{"formula": "C4H5LiO6", "sg": "No. 4", "xc": "r2SCAN and r2SCAN+rVV10", "highest polar longitudinal frequency [cm-1]": 3463}
{"formula": "In2SnS", "sg": "No. 122", "xc": "r2SCAN+rVV10", "percent change of axes for 1 percent of volume (a)": 0.36, "percent change of axes for 1 percent of volume (c)": 0.29}